Computed values

- La2YNbO7 [Ama2, no. 40]: SevenNet-0+D3(BJ) (machine-learned potential) highest zone-centre vibration of the computed cell 782.0 cm⁻¹
- Li2Sb2Se3S [Pm, no. 6]: PET-OMat-S (machine-learned potential) highest zone-centre vibration of the computed cell 223.1 cm⁻¹
- HfZrTi2O8 [P2, no. 3]: DFT-PBE highest zone-centre vibration of the computed cell 788.2 cm⁻¹, energy of mixing from HfTiO4 and ZrTiO4 in the P2/c structure 0.144 meV/atom
- ReWMo2O12 [I4mm, no. 107]: SevenNet-l3i5 (machine-learned potential) highest zone-centre vibration of the computed cell 928.0 cm⁻¹, energy of mixing from WMoO6 and ReMoO6 in the P4mm structure -2.340 meV/atom
- VInB2O6 [R-3]: SevenNet-0 (machine-learned potential) highest zone-centre vibration of the computed cell 1089 cm⁻¹, energy of mixing from InBO3 and VBO3 in the R-3c structure 2.435 meV/atom
- KLaSiCO6 [Pmn21]: SevenNet-0 (machine-learned potential) highest zone-centre vibration of the computed cell 1511 cm⁻¹
- Na3LiF4 [Pm-3m]: r2SCAN+D4 highest zone-centre vibration of the computed cell 351.9 cm⁻¹
- SnGe2Si [I2_12_12_1, no. 24]: PET-OMat-S (machine-learned potential) highest zone-centre vibration of the computed cell 357.3 cm⁻¹, energy of mixing from Ge3Si and Sn3Si in the P-4m2 structure 19.05 meV/atom
- Ti3SiO8 [Immm, no. 71]: DFT-PBEsol highest zone-centre vibration of the computed cell 824.8 cm⁻¹
- Sr2HfTiO6 [I4/m, no. 87]: PBE+U highest zone-centre vibration of the computed cell 798.7 cm⁻¹
- BaSrTiRuO6 [P4mm]: MACE-MPA-0 (machine-learned potential) highest zone-centre vibration of the computed cell 641.4 cm⁻¹
- Co4SiGe3 [R3, no. 146]: vdW-DF-cx highest zone-centre vibration of the computed cell 395.9 cm⁻¹, energy of mixing from CoSi and CoGe in the P213 structure 18.31 meV/atom
- Ca2TiSnO6 [P4/mmm, no. 123]: DFT-PBEsol highest zone-centre vibration of the computed cell 843.4 cm⁻¹
- Y2ScAlGa4N8 [C2/m]: PET-MAD-S 1.6 (machine-learned potential) highest zone-centre vibration of the computed cell 731.5 cm⁻¹, energy of mixing from YScGa2N4 and YAlGa2N4 in the R-3m structure -0.734 meV/atom
- MoW2Se3Te3, nanosheet: PET-MAD-S 1.6 (machine-learned potential) highest zone-centre vibration of the computed cell 293.8 cm⁻¹
- In2Al3B3N8 [Pm]: PET-OMAD-S (machine-learned potential) highest zone-centre vibration of the computed cell 1094 cm⁻¹
- Mg3As2 [C2/m, no. 12]: PET-MAD-S 1.6 (machine-learned potential) highest zone-centre vibration of the computed cell 358.3 cm⁻¹
- hcp Al: MEAM (force field) highest zone-centre vibration of the computed cell 304.6 cm⁻¹
- K2AgGaF6 [Fm-3m, no. 225]: DFT-PBE highest zone-centre vibration of the computed cell 512.1 cm⁻¹
- Ti2As2O [Cmcm, no. 63]: DFT-PBE highest zone-centre vibration of the computed cell 652.3 cm⁻¹
- CsRbClI [Cmm2]: DFT-PBEsol highest zone-centre vibration of the computed cell 109.2 cm⁻¹
- SnSi [F-43m]: DFT-PBE highest zone-centre vibration of the computed cell 336.9 cm⁻¹
- Ca3Hg3As2P [P-6, no. 174]: PET-MAD-S 1.6 (machine-learned potential) highest zone-centre vibration of the computed cell 183.7 cm⁻¹
- α-Sn [Fd-3m, no. 227]: PET-OMat-S (machine-learned potential) highest zone-centre vibration of the computed cell 178.0 cm⁻¹